DFT results

[r²SCAN+U] LiNbO3-type ScFeO₃: electric field gradient V_zz at O = 4.39 ×10²¹ V/m², O-site field-gradient asymmetry parameter = 0.27, O NQCC (absolute value) = 2.72 MHz, highest O NQR frequency = 0.804 MHz
[DFT (r2SCAN)] AlGa₂Ru₃ [Cmmm, orthorhombic]: electric field gradient V_zz at Ga = 0.40 ×10²¹ V/m², Ga-site field-gradient asymmetry parameter = 0.16, Ga NQCC (absolute value) = 1.66 MHz, highest Ga NQR frequency = 0.831 MHz, electric field gradient V_zz at Al = -0.29 ×10²¹ V/m², Al-site field-gradient asymmetry parameter = 0.06
[DFT (r2SCAN)] BiLaNa₂O₄ [P2/m, monoclinic]: electric field gradient V_zz at La = 14.0 ×10²¹ V/m², La-site field-gradient asymmetry parameter = 0.18, La NQCC (absolute value) = 70.0 MHz, highest La NQR frequency = 14.9 MHz, electric field gradient V_zz at Bi = 8.70 ×10²¹ V/m², Bi-site field-gradient asymmetry parameter = 0.60
[DFT (r2SCAN)] BiCuMg [P6₃mc, hexagonal]: electric field gradient V_zz at Mg = 0.98 ×10²¹ V/m², Mg-site field-gradient asymmetry parameter = 0.00, Mg NQCC (absolute value) = 4.72 MHz, highest Mg NQR frequency = 1.42 MHz, electric field gradient V_zz at Cu = -0.37 ×10²¹ V/m², Cu-site field-gradient asymmetry parameter = 0.00
[DFT (r2SCAN)] Rh₄ZrMg₃ [P4/mmm, tetragonal]: electric field gradient V_zz at Zr = 0.42 ×10²¹ V/m², Zr-site field-gradient asymmetry parameter = 0.00, Zr NQCC (absolute value) = 1.77 MHz, highest Zr NQR frequency = 0.532 MHz, electric field gradient V_zz at Rh = -3.71 ×10²¹ V/m², Rh-site field-gradient asymmetry parameter = 0.80
[DFT (r2SCAN)] ZnGa4 [Fmmm]: electric field gradient V_zz at Zn = 3.80 ×10²¹ V/m², Zn-site field-gradient asymmetry parameter = 0.83, Zn NQCC (absolute value) = 11.2 MHz, highest Zn NQR frequency = 3.05 MHz
[DFT (r2SCAN)] Au₂BaAs₂ [C2/m, monoclinic]: electric field gradient V_zz at Ba = -3.66 ×10²¹ V/m², Ba-site field-gradient asymmetry parameter = 0.99, Ba NQCC (absolute value) = 20.9 MHz, highest Ba NQR frequency = 12.0 MHz, electric field gradient V_zz at As = 15.8 ×10²¹ V/m², As-site field-gradient asymmetry parameter = 0.57
[r²SCAN+rVV10] CeCsPo₂ [R-3m, rhombohedral]: electric field gradient V_zz at Cs = -7.38 ×10²¹ V/m², Cs-site field-gradient asymmetry parameter = 0.00, Cs NQCC (absolute value) = 0.612 MHz, highest Cs NQR frequency = 0.131 MHz, electric field gradient V_zz at Po = 0.55 ×10²¹ V/m², Po-site field-gradient asymmetry parameter = 0.12
[DFT (r2SCAN)] YSc2Se4 [Cmcm]: electric field gradient V_zz at Y = 7.83 ×10²¹ V/m², Y-site field-gradient asymmetry parameter = 0.81, electric field gradient V_zz at Sc = 0.49 ×10²¹ V/m², Sc-site field-gradient asymmetry parameter = 0.52, Sc NQCC (absolute value) = 2.62 MHz, highest Sc NQR frequency = 0.546 MHz
[DFT (r2SCAN)] BiO2 [I41/amd]: electric field gradient V_zz at Bi = 3.59 ×10²¹ V/m², Bi-site field-gradient asymmetry parameter = 0.00, Bi NQCC (absolute value) = 36.7 MHz, highest Bi NQR frequency = 6.11 MHz, electric field gradient V_zz at O = -10.6 ×10²¹ V/m², O-site field-gradient asymmetry parameter = 0.17
[DFT (r2SCAN)] ReFr₅O₆ [C2/m, monoclinic]: electric field gradient V_zz at Re = 6.72 ×10²¹ V/m², Re-site field-gradient asymmetry parameter = 0.15, Re NQCC (absolute value) = 315 MHz, highest Re NQR frequency = 94.1 MHz
[r²SCAN+U] MnMgCaO₄F [C2/c, monoclinic]: electric field gradient V_zz at Ca = 4.89 ×10²¹ V/m², Ca-site field-gradient asymmetry parameter = 0.19, Ca NQCC (absolute value) = 4.82 MHz, highest Ca NQR frequency = 1.03 MHz, electric field gradient V_zz at Mg = -1.61 ×10²¹ V/m², Mg-site field-gradient asymmetry parameter = 0.28
[DFT (r2SCAN)] Na₂SnCO₇S [P2₁/m, monoclinic]: electric field gradient V_zz at Na = 0.77 ×10²¹ V/m², Na-site field-gradient asymmetry parameter = 0.84, Na NQCC (absolute value) = 1.93 MHz, highest Na NQR frequency = 1.07 MHz, electric field gradient V_zz at Sn = -22.5 ×10²¹ V/m², Sn-site field-gradient asymmetry parameter = 0.25
[DFT (r2SCAN)] Mg6AgSn [P-6m2]: electric field gradient V_zz at Ag = -0.60 ×10²¹ V/m², Ag-site field-gradient asymmetry parameter = 0.00, electric field gradient V_zz at Sn = 2.80 ×10²¹ V/m², Sn-site field-gradient asymmetry parameter = 0.00
[DFT (r2SCAN)] PtNi₈P₂ [Cm, monoclinic]: electric field gradient V_zz at P = 3.03 ×10²¹ V/m², P-site field-gradient asymmetry parameter = 0.51
[DFT (r2SCAN)] Ba2Cu4SnSb3 [P-4m2]: electric field gradient V_zz at Ba = 3.47 ×10²¹ V/m², Ba-site field-gradient asymmetry parameter = 0.47, Ba NQCC (absolute value) = 19.8 MHz, highest Ba NQR frequency = 10.3 MHz, electric field gradient V_zz at Sn = -26.6 ×10²¹ V/m², Sn-site field-gradient asymmetry parameter = 0.00
[DFT (r2SCAN)] ScRuGe [Pnma]: electric field gradient V_zz at Sc = -1.68 ×10²¹ V/m², Sc-site field-gradient asymmetry parameter = 0.27, Sc NQCC (absolute value) = 8.96 MHz, highest Sc NQR frequency = 1.91 MHz, electric field gradient V_zz at Ru = 3.39 ×10²¹ V/m², Ru-site field-gradient asymmetry parameter = 0.31
[DFT (r2SCAN)] ZrSrN₂ [R-3m, rhombohedral]: electric field gradient V_zz at Sr = -11.0 ×10²¹ V/m², Sr-site field-gradient asymmetry parameter = 0.00, Sr NQCC (absolute value) = 81.0 MHz, highest Sr NQR frequency = 13.5 MHz, electric field gradient V_zz at Zr = 3.83 ×10²¹ V/m², Zr-site field-gradient asymmetry parameter = 0.00
[r²SCAN+U] InVO2 [C2/m]: electric field gradient V_zz at In = 6.56 ×10²¹ V/m², In-site field-gradient asymmetry parameter = 0.46, In NQCC (absolute value) = 122 MHz, highest In NQR frequency = 20.0 MHz, electric field gradient V_zz at V = -7.47 ×10²¹ V/m², V-site field-gradient asymmetry parameter = 0.68
[DFT (r2SCAN)] TaPdPt6 [P4/mmm]: electric field gradient V_zz at Ta = -6.47 ×10²¹ V/m², Ta-site field-gradient asymmetry parameter = 0.00, Ta NQCC (absolute value) = 496 MHz, highest Ta NQR frequency = 106 MHz, electric field gradient V_zz at Pd = -1.60 ×10²¹ V/m², Pd-site field-gradient asymmetry parameter = 0.00
[DFT (r2SCAN)] L12 Pb₃Pu: electric field gradient V_zz at Pb = 39.4 ×10²¹ V/m², Pb-site field-gradient asymmetry parameter = 0.00
[DFT (r2SCAN)] InAuAgTi [I-4m2, tetragonal]: electric field gradient V_zz at In = 4.03 ×10²¹ V/m², In-site field-gradient asymmetry parameter = 0.00, In NQCC (absolute value) = 75.3 MHz, highest In NQR frequency = 12.5 MHz
[DFT (r2SCAN)] Zr5CuIn4 [P4/mmm]: electric field gradient V_zz at Cu = -0.58 ×10²¹ V/m², Cu-site field-gradient asymmetry parameter = 0.00, Cu NQCC (absolute value) = 3.10 MHz, highest Cu NQR frequency = 1.55 MHz
[DFT (r2SCAN)] Zn₁₁AuMg [C2/m, monoclinic]: electric field gradient V_zz at Mg = -0.42 ×10²¹ V/m², Mg-site field-gradient asymmetry parameter = 0.58, Mg NQCC (absolute value) = 2.03 MHz, highest Mg NQR frequency = 0.575 MHz